DFT results

[DFT (r2SCAN)] ReNaSiO6 [#2]: crystal density = 3.98 g/cc, energy above the convex hull of competing phases = 36 meV/atom, cohesive energy per atom = 5.66 eV per atom
[r2SCAN+rVV10] HfInZnN3 [#4]: magnetization M = 0.00 Bohr magnetons per atom
[r2SCAN+rVV10] LaThN [P-3m1]: V/N = 24.4 Å^3/atom
[DFT-PBEsol] MoV2ScMgN5 [#186], (10-12) surface plane: surface formation energy = 2.18 J/m²
[HSE06+D3] MoSn2O4 [#14]: V/N = 14.9 Å^3/atom
[r2SCAN+U] Fe3O4 [R-3]: calculated band gap = 1.80 eV
[DFT (r2SCAN)] Al2RuMn2Ge [#123]: magnetization M = 0.00 Bohr magnetons per atom
[DFT (r2SCAN)] RuBa2O6 [#2] (remark: the magnetic order is undecided): magnetization M = 0.00 Bohr magnetons per atom